DFT results

crystal  theory  maximum zone-centre phonon frequency ω_max of the modelled cell [cm⁻¹]
pyrite-type GeO2  PET-OMat-S (machine-learned potential)  657.7